Calculated properties

* Sr2SnO4 (Cmce, orthorhombic), Nb-for-Sn substitution (NbSn), substituted fraction x = 1/4: HSE06 (remark: doubtful: it includes the strain energy of another functional's geometry) ΔE_sub -2.86 eV
* C15 NbCr2, Mg-for-Nb substitution (MgNb), substituted fraction x = 1/8: MACE-MPA-0 (machine-learned potential) ΔE_sub 0.94 eV
* SrPtGa3 (C2/c), Si substituting for Ga (5-fold site), 1 in 18: r2SCAN+D3(BJ) ΔE_sub -0.06 eV
* ordered Hf0.5Ti0.5Se1.5Te0.5 (P21/m, monoclinic), Sb-for-Ti substitution (SbTi), substituted fraction x = 1/4: r2SCAN+D3(BJ) ΔE_sub 3.05 eV
* Nb2O2F3 (C2/c, monoclinic), Cl-for-O substitution (ClO), substituted fraction x = 1/8: r2SCAN ΔE_sub 3.74 eV
* TaW7 (P-4m2, tetragonal), Zr-for-Ta substitution (ZrTa), substituted fraction x = 1/4: HSE06 (remark: doubtful: it includes the strain energy of another functional's geometry) ΔE_sub 0.94 eV
* In5AlPSb5 (P1, triclinic), Cd-for-In substitution (CdIn) (site 2 of 5), substituted fraction x = 1/20: PBEsol ΔE_sub 0.30 eV
* Hf2Si (I4/mcm, tetragonal), Li-for-Hf substitution (LiHf), substituted fraction x = 1/16: r2SCAN+rVV10 (remark: doubtful: it includes the strain energy of another functional's geometry) ΔE_sub 2.68 eV